DFT results

MoO₂Br₂* → MoO₂Br* + Br* on Mo(110) precovered with 10.7 Si/nm² (1.12 nm² surface supercell) was studied in harmonic transition-state theory on rev-vdW-DF2 (remark: this method missed its lab check on clean surfaces' barriers; no saddle, as the path falls straight to the products; may be too fast, as any rise to the separated fragments isn't counted), where its reactive sticking coefficient at 300 °C (log10) equals 0.0.